First-principles data

With DFT (LDA), we obtain for monoclinic ScTaO4 (P21, No. 4) (remark: doubtful: it includes the strain energy of another functional's geometry) a formation energy of -3.7 eV/atom.
Calculations on Ni4AgCuSb2 (Pm) with PET-OMat-S (machine-learned potential) yield a formation energy of 0.0 eV/atom.